Calculated properties

r2SCAN run on ZrTiBi in Cmcm finished: nearest-neighbour bond length d(Ti–Bi) = 2.91 Å, nearest-neighbour bond length d(Zr–Ti) = 3.02 Å
r2SCAN run on Ni2RhSi2 in C2/m finished: CIE L* = 75, a* = -1, CIELAB b* = 3, C* = 3